DFT results

Crystal & Symmetry & Functional & Calculated onset above band gap [eV] & Onset of direct absorption at 10 per μm [eV] & Direct absorption at 589 nm [per μm] & Efficiency of an ideal solar cell 0.5 μm thick by direct absorption [%] \\
\hline
Tl2Ba2S3 & C2/m, No. 12 & r2SCAN+rVV10 shifted to the HSE06 gap & 0.27 & 2.62 & 0.00 & 16.0 \\
K4ScNp3S8 & R-3m, No. 166 & r2SCAN+rVV10 shifted to the HSE06 gap & 0.09 & 1.79 & 19 & 30.0 \\
K4Y3US8 & R-3m & r2SCAN+rVV10 shifted to the HSE06 gap & 0.02 & 4.27 & 4.0 & 29.9 \\
Ba2MnTeSe2 & Pnma & r2SCAN+rVV10 shifted to the HSE06 gap & 0.61 & 3.16 & 0.00 & 6.0 \\